DFT results

At the r2SCAN+rVV10 level, the reaction Hf(NEtMe)4 → C12H31HfN4* + H* (by C-H scission; Hf(NEtMe)4 = tetrakis(ethylmethylamido)hafnium) at a full inhibitor layer of pyridine (bound by pyridine → pyridine*; 2.5 per nm²), less one molecule per cell, on clean ruthenium (0001) surface (1.57 nm² surface unit cell) shows a Bader net atomic charge of the reacting Ru at the saddle point of 0.05 e, a Bader net atomic charge of the reacting C at the saddle point of 0.33 e and a Bader net atomic charge of the reacting H at the saddle point of -0.11 e.